First-principles data

* (101) face of α-cristobalite (SiO2) bearing 4.9 single silanols (≡Si–OH) per square nanometre, reaction O-Zr(C5H5)(NMe2)2* + H2 → O-ZrH(C5H5)(NMe2)* + HNMe2 (co-reactant's ligand exchange; following O-H* + ZrCp(NMe2)3 → O-Zr(C5H5)(NMe2)2* + HNMe2; the grafted Zr is bonded to one O of the surface), lateral cell size 1.63 nm²: RPBE//r²SCAN+rVV10 (remark: r2SCAN+rVV10 missed its lab check on barriers) activation energy from the adsorbed state 1.26 eV, transition state energy E_TS referenced to the non-interacting reactants 1.36 eV